crystal	case	functional	remark	result
native oxide of molybdenum, modeled as amorphous MoO₃ with 4.1 OH per nm²	reaction O-H* + Hf(NMe2)4 → O-Hf(NMe2)3* + HNMe2 (Hf(NMe2)4 = tetrakis(dimethylamido)hafnium) at a full inhibitor layer of 3-hexyne (bound by hexyne + H* → C6H11*; 2.7 per nm²), less one molecule per cell,, 1.46 nm² surface unit cell	HSE06-D3(BJ)//r2SCAN+rVV10	not checked against measurements; a surface atom is drawn up, over an unknown barrier; one patch of a glass that a learned potential made	ΔE_rxn (separated reactants → adsorbed products) -2.03 eV; energy of the separated products relative to the separated reactants -1.36 eV
OH-terminated monoclinic HfO₂(-111) (2.3 terminal and 2.3 bridging OH nm⁻²)	reaction O-H* + MoO2Cl2 → O-MoO2Cl* + HCl at a full inhibitor layer of butanethiol (bound by BuSH + OH* → C4H9S* + H2O; 3.8 per nm²), less one molecule per cell,, 1.31 nm² surface unit cell	rev-vdW-DF2//r2SCAN+rVV10	not checked against measurements	energy of the separated products relative to the separated reactants 0.10 eV
bare TiN(100)	reaction [C7H6O]* + Ru(tmm)(CO)3 → [C7H6O]Ru(tmm)(CO)2* + CO (Ru(tmm)(CO)3 = tricarbonyl(trimethylenemethane)ruthenium) at a full inhibitor layer of benzaldehyde (bound by benzaldehyde → benzaldehyde*; 2.2 per nm²), 1.78 nm² cell	r2SCAN+rVV10	not checked against measurements; its electronic state is in doubt; other bonds change too	ΔE_rxn (separated reactants → adsorbed products) 0.66 eV
(2×1)-reconstructed Si(100) with each dimer capped by one NH₂ and one H (NH₂ groups all on the same side of the row)	reaction N-H* + MoCl5 → N-MoCl4* + HCl, 1.18 nm² surface unit cell	HSE06-D3(BJ)//r2SCAN+rVV10	not checked against measurements; its electronic state is in doubt; other bonds change too	energy of the separated products relative to the separated reactants -0.65 eV
amorphous Al2O3 with 7.2 OH per nm², carrying the product of Ru(chd)(CO)3 → Ru(chd)(CO)2* + CO	reaction Ru(chd)(CO)2* + H2 → RuH(CO)2(chd·H)* (and then RuC8H10O2 leaves to the gas), 1.11 nm² cell	HSE06-D3(BJ)//r2SCAN+rVV10	not checked against measurements; one patch of a glass that a learned potential made; the path runs on past a lower product; the slab has a lower form	ΔE_rxn (separated reactants → adsorbed products) 0.35 eV; energy of the separated products relative to the separated reactants 1.47 eV; by-product desorption energy 1.12 eV
Si-OH/Ge-H-terminated Si₀.₅Ge₀.₅(100), every dimer having OH on its Si and H on its Ge, on alternate sides of the row	reaction O-[C3H9Si]* + MoO2Cl2 → O-MoOCl2(O[C3H9Si])* at a full inhibitor layer of (dimethylamino)trimethylsilane (bound by SiMe3(NMe2) + H* → SiC3H9* + C2H7N; 3.3 per nm²), 1.22 nm² surface unit cell	rev-vdW-DF2//r2SCAN+rVV10	not checked against measurements; one random arrangement of the alloy	ΔE_rxn (separated reactants → adsorbed products) 0.86 eV
bare Cu(111) surface	reaction HfCp(OMe)3 → Hf(C5H5)(OMe)2* + OMe* (HfCp(OMe)3 = (cyclopentadienyl)trimethoxohafnium) at a full inhibitor layer of acetylacetone (enol) (bound by Hacac → C5H7O2* + ½ H2; 2.7 per nm²), 1.48 nm² surface unit cell	rev-vdW-DF2//r2SCAN+rVV10	not checked against measurements; a product has no bond to the surface, and might desorb; the inhibitors move aside, over an unknown barrier	ΔE_rxn (separated reactants → adsorbed products) -0.67 eV
4H-SiC(0001) surface with one OH group bonded to each topmost Si	reaction O-H* + Ru(PhEt)(Et-chd) → O-Ru(Et-chd)(PhEt·H)* (Ru(PhEt)(Et-chd) = (1-ethyl-1,4-cyclohexadiene)(ethylbenzene)ruthenium), 0.98 nm² surface unit cell	r2SCAN+rVV10	not checked against measurements; on the hexagonally stacked one of this polytype's two terraces	ΔE_rxn (separated reactants → adsorbed products) 0.67 eV